Computed values

[r²SCAN ΔSCF on HSE06 geometries] amorphous Al₂O₃ on an amorphous SiO₂ substrate, Si atom (bonded to 4 O at 1.59 to 1.64 Å; 6.0 Å into the amorphous SiO2 from the interface) in a stack (remark: atoms' shifts narrowly missed their lab check; one small model of the interface; the frozen core made Si's shifts 12% too large in test molecules): Si 2p core-electron binding energy shift (ΔCEBE), with the a-SiO₂ interior average set to zero = -0.15 eV
[HSE06 (relaxed in HSE06)] H interstitial in amorphous In-Zn-O (In:Zn = 1:2), N = 156 atoms, sample 3, E_F − E_CBM = 0, with respect to ½H₂ (remark: a learned potential made the glass; not checked against measurements): defect formation energy at the lowest-energy site, q = +1 = -1.37 eV, formation energy at the energetically preferred site for net charge -1, taking only the hydride form for the -1 state = 0.71 eV
[HSE06] O vacancy near the amorphous Al₂O₃/amorphous InGa₃Zn₂O₈ interface, distance to interface 1 = 3.2 Å, in a-Al₂O₃, Al coordination number 4 (remark: one site in one model; shallow levels aren't counted; a lower structure may be missing): lowest-formation-energy charge state across the whole amorphous InGa₃Zn₂O₈ band gap = 2 e
[ωB97M-V//r²SCAN+rVV10] amorphous Al₂O₃ surface with an OH density of 7.2 nm⁻², reaction [C2H3O2]* + MoCp2H2 → H* + [C2H3O2]MoH(C5H5)2* (MoCp2H2 = bis(cyclopentadienyl)dihydridomolybdenum) at a full inhibitor layer of acetic acid (bound by AcOH + OH* → C2H3O2* + H2O; 5.4 per nm²), slab cell with a surface area of 1.11 nm² (remark: not checked against measurements; one patch of a glass that a learned potential made; other bonds change too; the reference layer relaxed to a lower form; the slab has a lower form): final-state energy with products adsorbed, relative to reactants at infinite separation = 1.16 eV